At the rev-vdW-DF2//r2SCAN+rVV10 level, the reaction [CHO2]* + MoO2Cl2 → Cl* + [CHO2]MoO2Cl at a full inhibitor layer of HCOOH (bound by HCOOH + NH2* → CHO2* + NH3; 4.3 per nm²) on amorphous Si3N4 with 4.3 NH2 and 4.3 NH per nm² (1.16 nm² cell) (remark: not checked against measurements; from a constrained structure, not a true saddle; its edge-sharing tetrahedra may be unusually reactive; one patch of a glass that a learned potential made; the slab has a lower form) shows a transition-state energy (relative to the separated reactants) of -0.29 eV and an activation barrier (from the adsorbed state) of 0.45 eV.

According to rev-vdW-DF2//r2SCAN+rVV10, the reaction Hf(OtBu)4 → Hf(OtBu)3* + OtBu* (Hf(OtBu)4 = tetrakis(tert-butoxo)hafnium) at a full inhibitor layer of trimethoxy(propyl)silane (bound by Si(nPr)(OMe)3 → SiC6H15O3* + ½ H2; 1.9 per nm²), less one molecule per cell, on bare Ru(0001) slab (supercell area of 1.57 nm²) (remark: not checked against measurements) has a transition-state energy (relative to the separated reactants) of 1.47 eV, an activation barrier (from the adsorbed state) of 2.48 eV, a shift of the transition-state energy by the inhibitor (inhibited less uninhibited surface, each at its best site) of 3.13 eV and a reaction energy (from the separated reactants to the adsorbed products) of 0.47 eV.

According to r2SCAN+rVV10, the reaction MoF6 → MoF5* + F* at a full inhibitor layer of acetylacetone (enol) (bound by Hacac → C5H7O2* + ½ H2; 3.4 per nm²), less one molecule per cell, on clean (100) surface of TiN (supercell area of 1.78 nm²) (remark: not checked against measurements; its electronic state is in doubt; other bonds change too) has a transition-state energy (relative to the separated reactants) of -4.20 eV, an activation barrier (from the adsorbed state) of 0.38 eV and a shift of the transition-state energy by the inhibitor (inhibited less uninhibited surface, each at its best site) of 0.37 eV.

According to HSE06-D3(BJ)//r2SCAN+rVV10, the reaction O-[C4H12NSi]* + Hf(OtBu)4 → O-Hf(OtBu)3* + [C4H12NSi]OtBu (Hf(OtBu)4 = tetrakis(tert-butoxo)hafnium) at a full inhibitor layer of bis(dimethylamino)dimethylsilane (bound by SiMe2(NMe2)2 + H* → SiC4H12N* + C2H7N; 2.1 per nm²) on OH-terminated amorphous SiO₂ (4.1 OH nm⁻²) (supercell area of 1.45 nm²) (remark: not checked against measurements; one patch of a glass that a learned potential made; the slab has a lower form) has a transition-state energy (relative to the separated reactants) of 2.20 eV, a reaction energy (from the separated reactants to the adsorbed products) of 1.58 eV and a reaction energy (from the separated reactants to the separated products) of 0.23 eV.